Simulation summary

Q: What does PBE0-D3(BJ)//ωB97X-D3(BJ) give for the gas-phase dissociation Hf(NMe2)2(OH)2 → Hf(NMe2)2(OH) + OH (remark: not checked against measurements)?
A: The BDE at 0 K is 5.52 eV.

Q: What does B2GP-PLYP-D3(BJ)//ωB97X-D3(BJ) give for the reaction AlBrI(g) → AlI(g) + Br(g) (remark: not checked against measurements)?
A: The BDE at 0 K is 2.42 eV.

Task: estimate the CCSD(T)//ωB97X-D3(BJ) result for the reaction TiCl₃(NH₃)(g) → TiCl₂(NH₃)(g) + Cl(g) (remark: not checked against measurements; some of this molecule's thresholds have a large triples correction).
Answer: BDE at 0 K 4.58 eV

Q: What does ωB97M-V//ωB97X-D3(BJ) give for the reaction CF₃NO(g) → CF₃N(g) + O(g) (parent molecule: trifluoronitrosomethane) (remark: not checked against measurements)?
A: The BDE at 0 K is 5.05 eV.

Task: estimate the B2GP-PLYP-D3(BJ)//ωB97X-D3(BJ) result for the gas-phase dissociation MoO(OH) → Mo(OH) + O (remark: not checked against measurements).
Answer: BDE at 0 K 6.84 eV

Q: What does B2GP-PLYP-D3(BJ)//ωB97X-D3(BJ) give for the gas-phase dissociation BH2(iPr) → BH2 + iPr (remark: not checked against measurements)?
A: The BDE at 0 K is 4.06 eV.

Task: estimate the B2GP-PLYP-D3(BJ)//ωB97X-D3(BJ) result for the gas-phase dissociation BMe2(SiCl3) → BMe(SiCl3) + CH3 (remark: not checked against measurements).
Answer: BDE at 0 K 4.28 eV

Task: estimate the PBE0-D3(BJ)//ωB97X-D3(BJ) result for the reaction PbBr₃(g) → PbBr₂(g) + Br(g) (remark: not checked against measurements).
Answer: BDE at 0 K 0.97 eV

Q: What does B2GP-PLYP-D3(BJ)//ωB97X-D3(BJ) give for the gas-phase dissociation SiMe2(OSiMe3) → SiMe2 + OSiMe3 (remark: not checked against measurements)?
A: The BDE at 0 K is 4.69 eV.

Q: What does r2SCAN-D4//ωB97X-D3(BJ) give for the reaction SiFClBrI(g) → SiFClBr(g) + I(g) (remark: not checked against measurements)?
A: The BDE at 0 K is 3.04 eV.

Q: What does CCSD(T)//ωB97X-D3(BJ) give for the gas-phase dissociation InMe3(NH3) → InMe2(NH3) + CH3 (remark: not checked against measurements)?
A: The BDE at 0 K is 2.84 eV.

Task: estimate the r2SCAN-D4//ωB97X-D3(BJ) result for the gas-phase dissociation Si(nBu)Cl3 → SiCl3 + nBu (remark: not checked against measurements).
Answer: BDE at 0 K 3.54 eV

Q: What does B2GP-PLYP-D3(BJ)//ωB97X-D3(BJ) give for the reaction YCl₃(C₂H₄)(g) → YCl₂(C₂H₄)(g) + Cl(g) (remark: not checked against measurements)?
A: The BDE at 0 K is 4.87 eV.

Q: What does CCSD(T)//ωB97X-D3(BJ) give for the gas-phase dissociation SiCl3(O2CH) → SiCl3 + O2CH (remark: not checked against measurements)?
A: The BDE at 0 K is 5.21 eV.

Q: What does CCSD(T)//ωB97X-D3(BJ) give for the gas-phase dissociation AlMe(OH2) → AlMe + H2O (remark: not checked against measurements)?
A: The BDE at 0 K is 0.27 eV.

Task: estimate the CCSD(T)//ωB97X-D3(BJ) result for the gas-phase dissociation EtPO3H2 → PO(OH)2 + C2H5 (parent molecule: ethylphosphonic acid) (remark: not checked against measurements).
Answer: BDE at 0 K 3.91 eV

Q: What does r2SCAN-D4//ωB97X-D3(BJ) give for the gas-phase dissociation RhCp(C2Me2) → Rh(C2Me2) + Cp (C2Me2: 2-butyne) (remark: not checked against measurements)?
A: The BDE at 0 K is 3.82 eV.

Task: estimate the B2GP-PLYP-D3(BJ)//ωB97X-D3(BJ) result for the gas-phase dissociation RhCp(CO)(SMe2) → RhCp(SMe2) + CO (remark: not checked against measurements; a ground state's spin is unsure).
Answer: BDE at 0 K 2.82 eV

Task: estimate the ωB97M-V//ωB97X-D3(BJ) result for the reaction CuH₂(g) → CuH(g) + H(g) (remark: not checked against measurements; the double hybrid and the other functionals disagree).
Answer: BDE at 0 K 1.31 eV

Task: estimate the PBE0-D3(BJ)//ωB97X-D3(BJ) result for the gas-phase dissociation SiMeBr → SiBr + CH3 (remark: not checked against measurements).
Answer: BDE at 0 K 3.00 eV

Q: What does PBE0-D3(BJ)//ωB97X-D3(BJ) give for the reaction CF₃CHO(g) → CF₂CHO(g) + F(g) (parent molecule: trifluoroacetaldehyde) (remark: not checked against measurements)?
A: The BDE at 0 K is 4.59 eV.

Task: estimate the ωB97M-V//ωB97X-D3(BJ) result for the gas-phase dissociation Ti(C5Me5)(OMe) → Ti(C5Me5) + OCH3 (remark: not checked against measurements; a ground state's spin is unsure).
Answer: BDE at 0 K 4.98 eV

Task: estimate the PBE0-D3(BJ)//ωB97X-D3(BJ) result for the reaction GeHI₂(g) → GeI₂(g) + H(g) (remark: not checked against measurements).
Answer: BDE at 0 K 1.48 eV

Task: estimate the PBE0-D3(BJ)//ωB97X-D3(BJ) result for Si(OH)₄ → Si(OH)₃ + OH (gas phase) (remark: not checked against measurements).
Answer: BDE at 0 K 5.62 eV